Sb2SeTe2, neutral Te-on-Se antisite in a sheet, 20-atom cell by LDA (remark: doubtful) -> ionization potential 5.37 eV
orthorhombic thallium(I) triiodide (Pnma), (010) facet, slab thickness = 9.3 Å by HSE06 -> ionization potential 6.59 eV
hexagonal Ba2 Cu1 Li1 P2 (P-6m2), (11-20) facet, slab thickness = 10.7 Å by r²SCAN+D3(BJ) -> ionization potential 3.02 eV
monoclinic At1 Br1 Mg1 (C2/m), two-dimensional crystal, 2L by GGA-PBEsol -> ionization potential 5.76 eV
WMoSSe3 (Pm), sheet, 1 layer by r²SCAN+D3(BJ) (remark: doubtful) -> ionization potential 5.71 eV
trigonal Ba1 Ca1 Li2 P2 (P-3m1), (11-20) facet, slab thickness = 6.6 Å by HSE06 -> ionization potential 3.70 eV
monoclinic Ga2 S1 Se1 (P2/m), two-dimensional crystal, 2L by r²SCAN+D4 -> ionization potential 5.86 eV
rhombohedral O1 Si1 Y1 (R-3m), (11-20) facet, slab thickness = 5.6 Å by HISS -> ionization potential 3.57 eV
trigonal Hf1 N2 Zn1 (P3m1), (11-20) facet, slab thickness = 4.8 Å by r²SCAN -> ionization potential 4.36 eV
Ag2 La1 Li1 P2, slab cut parallel to the (10-10) plane, around 15 Å in thickness, indices relative to the ordered structure's axes, outermost Ag exchanged for Cu by HSE06 -> ionization potential 3.54 eV
Cu2O (Pn-3m), (311) surface, 5.1 Å film by vdW-DF2 -> ionization potential 5.73 eV [observed: Cu2O (Pn-3m): ionisation energy 5.15 eV (photoemission threshold)]
Pb5S4Te (Immm), (100) surface, 8.5 Å film by r²SCAN -> ionization potential 4.26 eV
Cs4 H5 K1, slab cut parallel to the (11-20) plane, around 9 Å in thickness, indices relative to the ordered structure's axes, outermost Cs exchanged for Rb by r²SCAN -> ionization potential 3.43 eV
tetragonal Hf1 O6 Sn1 Sr2 (I4/m), (100) facet, slab thickness = 8.5 Å by LDA -> ionization potential 6.06 eV
In5N2P3 (Cm), (010) surface, 7.8 Å film by HISS -> ionization potential 6.01 eV
2H-barium nickelate (P63/mmc), (11-20) facet, slab thickness = 5.6 Å by HSE06 -> ionization potential 5.96 eV